Calculated properties

scalar-relativistic ωB97M-V gives an isolated pair of neutral Nb and Bi atoms (lowest electronic state found, head-on collision, by centre-of-mass energy) (remark: not checked against measurements; lacks spin-orbit coupling, which matters here) a distance of closest approach (at 1 eV) of 2.108 Å, a distance of closest approach (at 3 eV) of 2.014 Å, a distance of closest approach (at 10 eV) of 1.821 Å, a distance of closest approach (at 30 eV) of 1.579 Å and a distance of closest approach (at 100 eV) of 1.273 Å.

r²SCAN + SOC + Boltzmann transport with a constant mean free path predicts that Bi2Nb3S6 [P63/mcm] (r2SCAN structure) (remark: the same calculation in r2SCAN missed its lab check) has an apparent carrier density from the size of the mean Hall coefficient at 295 K of 0.466 ×10²² cm⁻³ and a Hall mobility at 295 K per nm of mean free path of 3.38 cm²/(V s).

scalar-relativistic LDA predicts that an isolated pair of neutral N and Co atoms (lowest electronic state found, spin-unrestricted) (remark: unlike r2SCAN's) has a net number of unpaired spins (1.2 Å apart) of 0.00, a net number of unpaired spins (1.3 Å apart) of 0.00 and a net number of unpaired spins (1.4 Å apart) of 0.00.

r²SCAN+rVV10 predicts that a reorganized amorphous Al2O3 surface with OH termination after HCl adsorption to a coverage of 1.8 nm⁻² (1.11 nm² supercell) (remark: a rebuilt layer, which a real surface needn't reach; one patch of a glass that a learned potential made) has a number of broken back bonds in the cell of 2.

transition-state theory on r²SCAN+rVV10 predicts that one Ne atom in hydrogenated amorphous silicon carbide (a-SiC:H, 42 at.% H, Si40C44H60 cell) (bottleneck of one cell, d(center–nearest atom) = 1.71 Å in the unperturbed host, guest–host d_min = 1.93 Å for Ne···H) (remark: not checked against measurements; the glass is a bond-switching model; uncertain by an order of magnitude or more; a real film may be far more permeable) has a log10 of the permeability in mol/(m s Pa) (that cell's, dilute gas, 25 °C) of -22.0, a log10 of the permeability in mol/(m s Pa) (that cell's, dilute gas, 200 °C) of -19.0 and a log10 of the permeability in mol/(m s Pa) (that cell's, dilute gas, 400 °C) of -17.5.

r²SCAN with HSE06 band edges + a polaron self-interaction correction gives F on O's site in tetragonal PbTiO3 [P4mm] (on the 1b site with 1 Ti neighbours at a mean 1.76 Å) (remark: this method missed its lab check on levels) a zero phonon line (hole capture at charge 0) of 2.52 eV, a relaxation energy (hole capture at charge 0) of 0.77 eV, a mean phonon energy (hole capture at charge 0) of 82 meV, a lower bound on the Huang Rhys factor (hole capture at charge 0) of 9.5, a classical barrier to nonradiative capture (hole capture at charge 0) of 0.99 eV and an emission width at 300 K (hole capture at charge 0) of 0.62 eV.

rev-vdW-DF2//r²SCAN+rVV10 gives SiMe3Cl adsorbed on amorphous InGaZnO4 with 6.9 OH per nm² (non-dissociative adsorption, θ = 0.86 nm⁻²) (remark: not checked against measurements; partly dissociated, with a bond stretched by over 18%; one small patch, and a learned potential made the glass; the surface is metastable, as it has a lower form; at best metastable, as a reacted form is lower in r2SCAN+rVV10) an adsorption energy (negative if bound) of -0.59 eV.

PBEsol ΔSCF on r²SCAN+rVV10 geometries predicts that a Hf atom (bonded to 4 Cl, and to O and F of the surface) of intact adsorbed HfCl4 on fluorinated monoclinic HfO2(001), with 7.6 bridging F per nm² (coverage 0.95 per nm²) (remark: its lab check passed, but had no case like this; one of several forms of this termination; the surface is metastable, as it has a lower form; its calibration, in a metal, may not carry over; less sure for a transition metal in a compound) has a core-level Hf 4f7/2 binding energy (from the vacuum level of the adsorbate-free surface, calibrated to one measured line) of 22.60 eV.

PBEsol ΔSCF on r²SCAN geometries predicts that an O atom (bonded to 4 Al at 1.82 to 2.14 Å; 4.6 Å from the defect's centre; 4.0 Å into the amorphous Al2O3 from the electrode's outer plane) at an O vacancy (1.9 Å into the amorphous Al2O3 from the electrode's outer plane) in a stack of amorphous Al2O3 between TiN(001) electrodes with 5.2 more O per nm² (remark: atoms' shifts narrowly missed their lab check; one small model of the interface; the stack has a lower, rebuilt form) has a core-level O 1s binding-energy shift (relative to the same atom without the defect) of 1.10 eV, an initial-state part of the O 1s shift (relative to the same atom without the defect) of 1.19 eV and a final-state (screening) part of the O 1s shift (relative to the same atom without the defect) of -0.09 eV.

RPBE ΔSCF on r²SCAN+rVV10 geometries predicts that a surface Ta atom (bonded to 5 N, and to O of the adsorbate; 0.5 Å below the adsorbate-free surface's top heavy atom; one of 2 alike) beside intact adsorbed O2 on clean, distorted cubic TaN(100) surface (adsorbed at an areal density of 0.65/nm²) (remark: its lab check passed, but had no case like this; the thin slab distorts; the surface is metastable, as it has a lower form; the slab is probably too thin, so it may be 0.4 eV off; its calibration, in a metal, may not carry over; at best metastable, as a reacted form is lower) has a core-level Ta 4f7/2 binding energy (from the Fermi level, calibrated to one measured line) of 23.76 eV.

r²SCAN+rVV10 gives the reaction Cl* + H* → HCl(g) (recombinative desorption) at neighbouring atoms of two dimers in one row (Si-Cl and C-H) on Si(001)-(2×1) with all other surface sites capped by H (2.36 nm² supercell) (remark: this method missed its lab check on barriers; a higher saddle may lie on the way; a lower path may exist; other bonds change too; the saddle may be that of another motion; the surface rearranged as it relaxed) an activation barrier of 3.38 eV, a reverse barrier (from the adsorbed products) of 0.05 eV and an overall barrier (largest rise from any state to a later one, desorption included) of 3.59 eV.

r²SCAN + SOC + Boltzmann transport with a constant mean free path gives silver bismuthate [R-3, No. 148] (r2SCAN-optimized geometry) (remark: the same calculation in r2SCAN missed its lab check; its Fermi surface is small, so slight doping could change this greatly) an ordinary weak-field Hall coefficient at 295 K (negative if electron-like) (field along a) of -19.2 ×10⁻¹⁰ m³/C, an ordinary weak-field Hall coefficient at 295 K (negative if electron-like) (field along c) of -113 ×10⁻¹⁰ m³/C and an ordinary weak-field Hall coefficient at 295 K (negative if electron-like) (averaged over directions) of -50.5 ×10⁻¹⁰ m³/C.

HISS gives O-vacancy defect near the interface of an amorphous HfO2 film on amorphous InGaZn4O7 (a-HfO2 side, 1.8 Å from interface 1, site with 3 Hf nearest neighbors) (remark: one site in one model; shallow levels aren't counted; the defect moves or rebonds away from this site; a lower structure may be missing) a stable charge across the gap of amorphous InGaZn4O7 of 2 e.

DFT-HSE06 gives a peroxide defect formed by hole self-trapping (charge state +2) in amorphous In-Ga-Zn-O (In:Ga:Zn = 10:1:1) (mean over sites at the VBM, electron chemical potential at the CBM, referenced to the defect-free host film) (remark: a learned potential made the glass; not checked against measurements, and a related check on crystals missed) a formation energy (charge +2) of 2.28 eV.

r²SCAN+rVV10 predicts that O-vacancy defect near the interface of an amorphous HfO2 film on amorphous InGa3Zn2O8 (0.2 Å into the amorphous HfO2 from interface 1, total charge 0, reaction: the O vacancy + H2 → 2 H on its cations) (remark: one path at one site in one model; the products have a lower arrangement; not checked against measurements) has a reverse barrier of 0.86 eV.

transition-state theory on ωB97M-V//r²SCAN+rVV10 predicts that TiI4 adsorbed on a-Si3N4 with 4.3 NH2/nm² and 4.3 NH/nm² (10 Pa gas pressure, 1.16 nm² cell) (remark: not checked against measurements; one patch of a glass that a learned potential made; the slab has a lower form) has a log10 of the equilibrium fractional coverage by the intact molecule, ignoring reactions (250 °C) of -0.5.

DFT-HSE06 gives a N_i center in c-indium sesquioxide (charge +1, spin 1, about C1 symmetry, nucleus: In with 5 O at 2.07 to 2.22 Å and 1 N at 2.42 Å, 2.42 Å from the atom with the most spin) a quadrupole coupling eQVzz/h of ¹¹⁵In of 138 MHz, a field-gradient asymmetry η of 0.68, a net spin on the atom (in its Voronoi cell) of 0.019 electrons, a net s spin on the atom (in its PAW sphere) of 0.002 electrons, a net p spin on the atom (in its PAW sphere) of 0.007 electrons and a net d spin on the atom (in its PAW sphere) of 0.010 electrons.

rev-vdW-DF2 predicts that CH3CHCH adsorbed on the Ru (10-15) facet has a net Bader charge on the adsorbate of -0.62 e, a work function change on adsorption (one adsorbate per 1.35 nm²) of -0.29 eV and a highest harmonic wavenumber of the adsorbate of 3009 cm-1.

r²SCAN on HSE06 geometries predicts that Sn on Si's site in Si2N2O [Cmc21] (charge -1, spin 1/2, about C1 symmetry, nucleus: N with 2 Si at 1.66 Å and 1 Sn at 2.07 Å, 2.07 Å from the atom with the most spin) (remark: this charge is never the stable one; in a test radical the isotropic part was over 25% off the all-electron value) has an isotropic ¹⁴N hyperfine coupling a of 57.0 MHz and an axial ¹⁴N hyperfine coupling b (A∥ = a + 2b) of 7.73 MHz.

r²SCAN+rVV10 predicts that 4-atom Rh nucleus on a Cu(111) substrate (energetically preferred 3D or upright adsorption geometry) has a shortest Rh-Rh distance within the cluster of 2.42 Å, a shortest distance to a surface Cu atom of 2.45 Å, a net Bader charge on the cluster of -0.30 e, a net Hirshfeld spin moment on the cluster of 4.7 μB and an adhesion energy against the free cluster frozen in this shape (positive if bound) of 7.35 eV.

PBE0-D3(BJ)//ωB97X-D3(BJ) predicts that the gas-phase ion-pair formation e⁻ + SbOCl2 → SbOCl⁺ + Cl⁻ + e⁻ (remark: not checked against measurements) has a thermochemical threshold energy at 0 K of 8.22 eV.

DFT-r2SCAN predicts that interstitial C at the metastable form of the coincidence interface of Al-terminated θ-CuAl2(001) with N-terminated WC-type TaN(0001) (most energetically favourable site, 1 impurity atom per 1.08 nm², cell matching 3:15, misorientation 15°, strain on TaN 0.1%/-3.7%) (remark: an idealized interface, with no sites tried inside the TaN; the clean interface may be only metastable; a lower structure may exist) has a shortest C-Al distance from the solute of 1.98 Å, a Bader charge of the C solute of -3.43 e and a Voronoi volume of the C solute of 9.1 Å³.

harmonic transition-state theory on optB88-vdW//rev-vdW-DF2 predicts that *SiCl2F → *SiClF + *Cl on CoSi2(111) (Si-terminated) (remark: the same calculation in rev-vdW-DF2 missed its lab check on barriers) has a log10 of the forward rate constant in s⁻¹ (200 °C) of 8.7, a log10 of the forward rate constant in s⁻¹ (300 °C) of 9.4, a log10 of the forward rate constant in s⁻¹ (400 °C) of 9.9 and a log10 of the backward rate constant in s⁻¹ (300 °C, per site at unit coverages) of 11.4.

HSE06 on r²SCAN+rVV10 geometries predicts that O-deficient, Ca-doped monoclinic Hf0.5Zr0.5O2 (P21/c), 3.12% of cation sites holding Ca and 1.56% of O sites empty for charge neutrality (0% biaxial strain relative to the polar phase's (111) plane, lowest-energy orientation for this phase, one Zr16Hf15CaO63 SQS cell) (remark: not checked against measurements; the monoclinic phase is strongly distorted) has an energy relative to the polar Pca21 film of 19.0 meV per formula unit.